DFT results

When an H atom (neighbours In at 1.79 Å (which has 5 O); nearest O at 2.63 and 2.66 Å) at an O vacancy holding one H (charge -1; as H on metal; the missing O was bonded to 1 In, 1 Ga and 1 Zn; nearest metals In at 1.8 Å, Zn at 1.9 Å, Ga at 2.1 Å, In at 2.7 Å and In at 3.5 Å) in amorphous InGaZnO4 is calculated with LAK on r2SCAN geometries (remark: such values missed their lab check, which had only other elements; a learned potential made the glass; it may ionize in a larger cell; metals trap two of the electrons, and in HSE06 such forms are almost never as stable as charge +1), the quadrupole coupling C_Q of ²H is 0.061 MHz and the field-gradient asymmetry η is 0.08.